Computed values

Ge2Ga2Se5 [P-3m1] by HSE06 => D(E) averaged from about 0.2 eV below to about 0.2 eV above E_F 0.078 states/eV per atom
beta-PbO [Pbcm], (100) in-plane biaxial strain of +3.6%, no out-of-plane cell relaxation by MGGAC => m_e* 0.37 m_e
Cu2Al2SiGeSe8 [C2] by SevenNet-0+D3(BJ) (machine-learned potential) => G_Hill 20.17 GPa, Hill Young's modulus E_H 52.51 GPa, Poisson's ratio (Voigt–Reuss–Hill average) 0.301, polycrystalline P-wave velocity 3.859 km/s, shear sound speed (polycrystalline) 2.058 km/s, Θ_D (elastic) 241.6 K
Sr4AuZn3 [Pmm2] by PBEsol => calculated bandgap 0.00 eV
TaSn3SSe7 [P3m1] by HSE06+D3(BJ) => E_f -0.54 eV/atom
Y3GaSe2 [Immm], pressure: 3 GPa by PET-MAD-S 1.6 (machine-learned potential) => volume 24.0 Å3/atom
Eu2Au10AlGa [P-4m2], keeping the Ca2Au10AlGa lattice by PBEsol => D(E) averaged from about 0.4 eV below to about 0.4 eV above E_F 1.298 states/eV per atom, spin polarization near E_F 72.75 %, maximum local spin moment 6.482 μ_B
Zr2Mn [I4/mmm] by OFR2 => calculated bandgap 0.00 eV